Computed values

Formula  Space group  Case  Theory  Remark  Substitution energy E_sub [eV]
rhombohedral Ti6Al7  #166  substitutional germanium impurity at the aluminum site (6-fold site), sublattice concentration 1/28  MACE-MPA-0 (machine-learned potential)  -  0.3
tetragonal La3Cu4Al4  #121  substitutional zinc impurity at the copper site, sublattice concentration 1/12  DFT-r2SCAN  -  -0.2
HfSn4SSe9  -  substitutional phosphorus impurity at the selenium site (site 2 of 9) in a sheet, sublattice concentration 1/18  SevenNet-0 (machine-learned potential)  -  1.2
delafossite AgInO2  R-3m  Fe substituting for In, 1 in 7  DFT (LDA)  doubtful: it includes the strain energy of another functional's geometry  1.5
trigonal Cd5Zn3S7Se  #156  substitutional iodine impurity at the sulfur site (site 5 of 7), sublattice concentration 1/21  DFT-r2SCAN  -  1.8
cubic Mg6TiO8  #225  substitutional gallium impurity at the magnesium site, sublattice concentration 1/24  r2SCAN+rVV10  -  4.0
hexagonal La2Pt3Sn  #194  substitutional indium impurity at the tin site, sublattice concentration 1/6  DFT-HSE06  doubtful: it includes the strain energy of another functional's geometry  0.5
L12 Pt3In  -  substitutional copper impurity at the indium site, sublattice concentration 1/8  DFT-HSE06  -  1.8
tetragonal Pd3CuGa2  #123  substitutional gold impurity at the copper site, sublattice concentration 1/4  DFT-PBEsol  -  0.2
β-gallium(II) selenide  -  substitutional titanium impurity at the gallium site, sublattice concentration 1/16  r2SCAN+D3(BJ)  -  0.6
trigonal Al3P2Sb  #156  substitutional arsenic impurity at the phosphorus site (site 1 of 2), sublattice concentration 1/18  DFT-HSE06  doubtful: it includes the strain energy of another functional's geometry  0.1
beta-molybdenum disilicide  -  substitutional carbon impurity at the silicon site, sublattice concentration 1/18  DFT-HSE06  doubtful: it includes the strain energy of another functional's geometry  4.1